Task: estimate the rev-vdW-DF2 result for the band of the scissor of SnH2 bonded to Ge (one mode per cell) at the reacting site after the step SnH4(g) → SnH3* + H* (at neighbouring atoms of two dimers in one row (bare Si and bare Ge)) on clean Si(001)-2×1 (2.4 nm² cell) (remark: not checked against measurements; the product may have lower forms).
Answer: infrared band strength per cell for out-of-plane polarisation 58 km/mol

Q: What does r2SCAN+rVV10 give for the band of the bend of NH bonded to two Si (mixed with the antisymmetric Si-N stretch of NH bonded to two Si; the higher in wavenumber of 2 such; 2 modes per cell) at the reacting site after the step N-H* + HfCl4 → N-HfCl3* + HCl on β-Si3N4(0001) with 6.0 NH2 and 6.0 NH per nm² (1.5 nm² cell) (remark: not checked against measurements; the product may have lower forms)?
A: The infrared band strength per cell for out-of-plane polarisation is 18 km/mol.

Q: What does r2SCAN+rVV10 give for the band of the bend of OH bonded to Si (mixed with the Si-O stretch of OH bonded to Si; motion of the slab's own bonds; the lower in wavenumber of 2 such; 3 modes per cell) at the reacting site after the step Zn-O-H* + HfCl4 → Zn-O-HfCl3* + HCl (earlier: ZnMe2 binds at O-H and loses Me as CH4, then H2O replaces the grafted group's Me with OH, releasing CH4) on (101) surface of α-cristobalite SiO2 with 4.9 Q³ silanols/nm² (in-plane cell area of 1.6 nm²) (remark: not checked against measurements; the product may have lower forms)?
A: The infrared band strength per cell for out-of-plane polarisation is 330 km/mol.

Q: What does r2SCAN+rVV10 give for the band of the antisymmetric C-H stretch of CH3 bonded to Si (6 modes per cell) at the reacting site after the step O-H* + SiMe3(NMe2) → O-SiMe3* + HNMe2 on a-InGaZnO4 surface at a coverage of 6.9 OH/nm² (in-plane cell area of 1.2 nm²) (remark: not checked against measurements; one small patch, and a learned potential made the glass; the product may have lower forms)?
A: The infrared band strength per cell for out-of-plane polarisation is 12 km/mol.

Q: What does r2SCAN+rVV10 give for the band of the skeletal bend at Ru bonded to C and 9 Ru (mixed with the skeletal bend at CH2 bonded to C and three Ru; antisymmetric Ru-C stretch of CH2 bonded to C and three Ru; one mode per cell) at the reacting site after the step ZnEt2 → ZnEt* + Et* on bare Ru(0001) (1.0 nm² cell) (remark: not checked against measurements; the product may have lower forms)?
A: The infrared band strength per cell for out-of-plane polarisation is 0.0 km/mol.